DFT results

r²SCAN+rVV10 run on layer-ordered wurtzite AlN with In on 25% of cation sites, filling one basal plane after the next adjacent one, monodomain state, Al₃₆In₁₂N₄₈ cell at its equilibrium lattice parameters (remark: this method missed its lab check) finished: piezoelectric constant d33 = 4.3 pm/V, piezoelectric constant d31 = -2.1 pm/V, piezoelectric constant d15 = -5.2 pm/V, piezoelectric constant d33,f of a clamped film (along c) = 3.12 pm/V
r2SCAN meta-GGA run on polar orthorhombic (Pca21) ZrO₂ with In on 3.12% of the cation sites and Ta on 3.12% of the cation sites, zero external stress, one Zr₃₀InTaO₆₄ SQS supercell, one domain, index 1 for the long axis and 3 for the polar axis, pointing along P relative to fluorite (remark: not checked against measurements) finished: piezoelectric constant d33 = -1.9 pm/V, piezoelectric constant d31 = -4.8 pm/V, piezoelectric constant d32 = -2.8 pm/V, piezoelectric constant d15 = -4.0 pm/V, piezoelectric constant d24 = 8.5 pm/V, piezoelectric constant d33,f of a clamped film (along c) = -4.04 pm/V
DFT-LDA run on wurtzite Ga0.75Sc0.25N with Y on 2.08% of the cation sites, stress-free, one quasi-random Ga35Sc12YN48 cell, single domain (remark: the same calculation in r2SCAN+rVV10 missed its lab check) finished: piezoelectric constant d33 = 10.7 pm/V, piezoelectric constant d31 = -4.3 pm/V, piezoelectric constant d15 = -4.0 pm/V, piezoelectric constant d33,f of a clamped film (along c) = 6.49 pm/V
DFT-LDA run on magnesium- and hafnium-codoped wurtzite AlN, with 25% and 25% of cation sites occupied, respectively, unstressed single-domain crystal, disorder represented by a single Al₂₄Mg₁₂Hf₁₂N₄₈ quasirandom cell (remark: the same calculation in r2SCAN+rVV10 missed its lab check; uncertain, as one strain is very soft) finished: piezoelectric constant d33 = 84.6 pm/V, piezoelectric constant d31 = -29.4 pm/V, piezoelectric constant d15 = -2.6 pm/V
r²SCAN+rVV10 run on ZrO₂ (polar orthorhombic Pca2₁) doped with Zn on 6.25% of the cation sublattice and charge-balanced by vacancies on 3.12% of O sites, zero external stress, one Zr₃₀Zn₂O₆₂ SQS supercell, one domain, index 1 for the long axis and 3 for the polar axis, pointing along P relative to fluorite (remark: not checked against measurements) finished: piezoelectric constant d33 = -1.4 pm/V, piezoelectric constant d31 = -0.4 pm/V, piezoelectric constant d32 = -3.5 pm/V, piezoelectric constant d15 = 0.2 pm/V, piezoelectric constant d24 = 12.9 pm/V, piezoelectric constant d33,f of a clamped film (along c) = -2.66 pm/V
HSE06 hybrid DFT run on HfO₂ (polar orthorhombic Pca2₁) doped with Sm on 12.5% of the cation sublattice and charge-balanced by vacancies on 3.12% of O sites, zero external stress, one Hf₂₈Sm₄O₆₂ SQS supercell, one domain, index 1 for the long axis and 3 for the polar axis, pointing along P relative to fluorite (remark: not checked against measurements) finished: piezoelectric constant d33 = -1.1 pm/V, piezoelectric constant d31 = -1.1 pm/V, piezoelectric constant d32 = -2.0 pm/V, piezoelectric constant d15 = 0.4 pm/V, piezoelectric constant d24 = 7.0 pm/V, piezoelectric constant d33,f of a clamped film (along c) = -2.05 pm/V
DFT-LDA run on Gd–Ge co-doped polar o-phase ZrO₂ (Pca2_1) with Gd on 12.5% and Ge on 6.25% of cation sites, compensated by vacancies on 3.12% of O sites, zero external stress, one Zr₂₆Gd₄Ge₂O₆₂ SQS supercell, one domain, index 1 for the long axis and 3 for the polar axis, pointing along P relative to fluorite (remark: not checked against measurements; the polar phase is strongly distorted; functionals disagree widely) finished: piezoelectric constant d33 = -3.7 pm/V, piezoelectric constant d33,f of a clamped film (along c) = -3.24 pm/V
r2SCAN meta-GGA run on polar orthorhombic (Pca21) ZrO2 with Al on 6.25% of the cation sites and W on 3.12% of the cation sites, stress-free, one quasi-random Zr29Al2WO64 cell, single domain, axis 1 the long one and 3 along the polarization as counted from fluorite (remark: not checked against measurements; uncertain, as one strain is very soft) finished: piezoelectric constant d33 = -3.3 pm/V, piezoelectric constant d31 = -8.3 pm/V, piezoelectric constant d32 = -3.0 pm/V, piezoelectric constant d15 = -10.6 pm/V, piezoelectric constant d24 = 12.7 pm/V
r2SCAN meta-GGA run on polar orthorhombic (Pca21) HfO2 with Cd on 3.12% of the cation sites and compensating vacancies on 1.56% of the O sites, stress-free, one quasi-random Hf31CdO63 cell, single domain, axis 1 the long one and 3 along the polarization as counted from fluorite (remark: not checked against measurements) finished: piezoelectric constant d33 = -1.3 pm/V, piezoelectric constant d31 = -3.2 pm/V, piezoelectric constant d32 = -2.0 pm/V, piezoelectric constant d15 = -2.9 pm/V, piezoelectric constant d24 = 6.4 pm/V, piezoelectric constant d33,f of a clamped film (along c) = -2.84 pm/V
r2SCAN meta-GGA run on ZrO₂ (polar orthorhombic Pca2₁) doped with Bi on 18.8% of the cation sublattice and charge-balanced by vacancies on 4.69% of O sites, zero external stress, one Zr₂₆Bi₆O₆₁ SQS supercell, one domain, index 1 for the long axis and 3 for the polar axis, pointing along P relative to fluorite (remark: not checked against measurements; a more distorted form of the stress-free polar phase is lower; uncertain, as one strain is very soft) finished: piezoelectric constant d33 = 1.9 pm/V, piezoelectric constant d31 = -5.3 pm/V, piezoelectric constant d32 = -9.0 pm/V, piezoelectric constant d15 = -10.9 pm/V, piezoelectric constant d24 = 5.0 pm/V
DFT-LDA run on polar orthorhombic (Pca21) ZrO₂ with Sc on 3.12% of the cation sites and V on 3.12% of the cation sites, zero external stress, one Zr₃₀ScVO₆₄ SQS supercell, one domain, index 1 for the long axis and 3 for the polar axis, pointing along P relative to fluorite (remark: not checked against measurements) finished: piezoelectric constant d33 = -3.1 pm/V, piezoelectric constant d31 = -2.6 pm/V, piezoelectric constant d32 = -3.3 pm/V, piezoelectric constant d15 = -2.7 pm/V, piezoelectric constant d24 = 9.4 pm/V, piezoelectric constant d33,f of a clamped film (along c) = -5.06 pm/V
r²SCAN+rVV10 run on Ce-substituted Pca2₁ Hf₀.₂₅Zr₀.₇₅O₂, 6.25% of cation sites, zero external stress, one Zr₂₃Hf₇Ce₂O₆₄ SQS supercell, one domain, index 1 for the long axis and 3 for the polar axis, pointing along P relative to fluorite (remark: not checked against measurements) finished: piezoelectric constant d33 = -2.9 pm/V, piezoelectric constant d31 = -2.3 pm/V, piezoelectric constant d32 = -2.8 pm/V, piezoelectric constant d15 = -2.4 pm/V, piezoelectric constant d24 = 8.0 pm/V, piezoelectric constant d33,f of a clamped film (along c) = -4.62 pm/V